First-principles data

## Ru2Si3 (Pbcn), (010) surface, ending in Ru over 2 Si and Ru
DFT (r2SCAN) results
surface energy γ: 2.6 J/m²

## LaCuIn (P-62m), (11-21) surface, ending in 2 Cu over 2 La
DFT (r2SCAN) results
WF: 3.1 eV

## Li2UCl6 (P-31c)
hybrid DFT (HSE06) results
calculated Eg (monolayer): 3.23 eV

## AlB2-type U₂Ti (101̄0), terminated by half a layer of Ti, with U beneath
DFT (r2SCAN) results
mean in-plane tensile surface stress: 2.5 N/m

## Sr₆RhPd (C2/m)
r²SCAN+rVV10 results
E_f: -0.2 eV/atom

## Ti₆Ga₂O (100) (Fm3̄m), Ti₄O-terminated, with Ti₂Ga₂ beneath, from the bulk band edges
DFT (r2SCAN) results
ionization potential: 4.1 eV

## anatase TiO₂, Vac_{Ti}-mediated Hf_{Ti} diffusion, net charge -4
RPA+ on HSE06's orbitals results
remark: The r2SCAN search in 216 sites also met a path whose top is at only about 2.3 eV; this method missed its lab check
migration barrier in the (1 0 1̄) plane: 2.85 eV

## ilmenite-type MgSiO₃, native Si interstitial
DD-RSH-CAM results
(0/+1) CTL above the VBM: 7.74 eV
(0/+1) CTL below the CBM: 2.47 eV
(−2/0) CTL above the VBM: 8.36 eV
(−2/0) CTL below the CBM: 1.84 eV

## K₂PdP₂ (010) (Cmcm), K-terminated, with 2 P beneath
r²SCAN+rVV10 results
remark: The ionisation energy lies outside the usual range, so it may be wrong
mean in-plane tensile surface stress: 0.4 N/m

## ZnIn₂SnP₄ (I4̄2m), Al-on-Zn substitution, in the growth limit that most favours this defect
r²SCAN with HSE06 band edges results
formation energy for EF in the middle of the band gap: 0.02 eV

## CaNi12B6 (R-3m), (11-20) surface, ending in CaNi2B2 over 3 Ni
DFT (r2SCAN) results
WF: 4.0 eV

## NdBi₂O₄I (P4/mmm), Te-on-I substitution
hybrid DFT (HSE06) results
remark: 4f levels left out
(+2/+3) CTL above the VBM: 0.03 eV
(+2/+3) CTL below the CBM: 2.01 eV
(+1/+2) CTL above the VBM: 0.15 eV
(+1/+2) CTL below the CBM: 1.89 eV
(0/+1) CTL above the VBM: 0.59 eV
(0/+1) CTL below the CBM: 1.45 eV

## diamond (C), substitutional Pt impurity, in the growth limit that most favours this defect
r²SCAN with HSE06 band edges results
formation energy for EF in the middle of the band gap: 13.16 eV

## orthorhombic-I HfO₂ (Pbca), Sc-on-Hf substitution
r²SCAN with HSE06 band edges results
ZPL energy for electron capture by the 0 charge state: 5.00 eV
lattice reorganization energy λ (e⁻ capture, initial q = 0): 1.13 eV
average phonon energy for electron capture in charge state 0: 52 meV
lower-bound Huang-Rhys factor for capture of an electron by the defect with charge 0: 21.8
classical barrier for nonradiative electron capture in the 0 charge state: 3.33 eV
emission maximum assuming radiative electron capture by a center of charge 0: 3.87 eV

## RbEr₂Cu₃S₅ (001) (Cmcm), S-terminated, with Er beneath and, on the other side, RbCuS-terminated, with S beneath
DFT (r2SCAN) results
mean surface excess energy per unit area: 0.46 J/m²
average isotropic surface stress (positive = tensile): 0.3 N/m

## cuprite-type Ag₂O, native O interstitial
r²SCAN with HSE06 band edges results
(0/+1) CTL above the VBM: 0.36 eV
(0/+1) CTL below the CBM: 0.78 eV
(−1/0) CTL above the VBM: 1.12 eV
(−1/0) CTL below the CBM: 0.02 eV